First-principles data

[HSE06+D3(BJ)] Mo₂S₃Se in Pmc2₁, Cuᵢ⁰, 24-atom host supercell, chemical potentials taken from the elemental phases (remark: doubtful: it includes the strain energy of another functional's geometry): formation energy E_f = 1.08 eV